Simulation summary

Q: What does r2SCAN give for intermetallic Y4Rh9Ga5 [No. 166]?
A: The formation energy from the elements is -0.89 eV/atom.

Q: What does r2SCAN give for MoIr3Al2 [P4/mmm]?
A: The formation energy from the elements is -0.78 eV/atom.